DFT results

Fe3Pd intermetallic (space group No. 164) / EAM (force field) / elastic stiffness constant C44: 36.31 GPa
lithium indium oxide (LiInO2) (space group No. 129), (001) in-plane biaxial strain of +1.5% / PBE+D3(BJ) / strain energy E_s: 2.208 meV atom⁻¹ / ⟨σ_∥⟩ (tension positive): 2.312 GPa
ScBP2 (space group No. 8) / DFT-PBE / average P-site bond length (first coordination sphere): 2.174 Å
HfPd (space group Cmcm), on the lattice of HfAl / DFT-PBE / N(E) within ~0.2 eV of E_F: 0.589 states/eV per atom / average Fermi velocity: 3.305 10⁵ m/s
PtRu3GeSi3 (space group No. 6) / DFT-PBE / N(E) within ~0.2 eV of E_F: 0.497 states/eV per atom
BSbO4 (space group P3121) / DFT-r2SCAN / calculated band gap: 3.05 eV
yttrium scandium indium nitride (YSc2InN4) (space group No. 119) / r2SCAN+D3(BJ) (remark: without LO-TO splitting) / highest Γ-point phonon frequency: 529 cm-1
titanium niobium oxide (TiNb3O8) (space group No. 71), -3% biaxial strain parallel to (001), zero out-of-plane strain / DFT-r2SCAN / N(E) within ~0.4 eV of E_F: 0.276 states/eV per atom / strain energy E_s: 45.58 meV atom⁻¹ / ⟨σ_∥⟩ (tension positive): -22.54 GPa
B4 zinc oxide, uniaxially strained by -0.8% along [1-100] / r2SCAN+D3(BJ)-ATM / calculated band gap: 1.23 eV; vs experiment: unstrained ZnO (P63mc): band gap = 3.4 eV (0 K)
Co2Pt2PdNi intermetallic (space group No. 12), at 1.5 gigapascals / DFT-PBE / N(E) within ~0.2 eV of E_F: 1.084 states/eV per atom / spin polarization near E_F: -59.37 % / largest local magnetic moment (spin contribution): 1.928 μB
cadmium hafnium zirconium oxide (Cd2HfZrO6) (space group No. 225) / DFT-PBE / atomic volume: 14.0 Å^3/atom
Mo2Ru3Ag3 intermetallic (space group No. 38) / DFT-PBE (remark: doubtful: it includes the strain energy of another functional's geometry) / E_f: 0.42 eV atom⁻¹
molybdenum rhenium sulfide (MoReS4) (space group No. 187) / rev-vdW-DF2 / atomic volume: 17.6 Å^3/atom
lead zinc sulfide (PbZnS2) (space group No. 166) / DFT-PBEsol / elastic stiffness constant C44: 31.43 GPa / ν (Hill average): 0.359 / longitudinal sound velocity v_l (polycrystalline): 3.967 km s⁻¹ / v_t (polycrystal): 1.859 km s⁻¹ / θ_D^el: 228.2 K
lead zinc telluride (PbZnTe2) (space group No. 187), at 1.5 gigapascals / PBE+D3(BJ) / lattice parameter along the a axis: 4.262 Å / lattice parameter c: 17.21 Å / mass density: 6.473 g/cm³ / mean nearest-neighbour distance: 2.775 Å / shortest center-to-vertex distance in the Zn coordination polyhedron: 2.556 Å / longest Zn bond length in the first coordination shell: 2.556 Å
lithium barium phosphide (LiBaP) (space group No. 187) / MACE-MPA-0 (machine-learned potential) / E_f: -0.89 eV atom⁻¹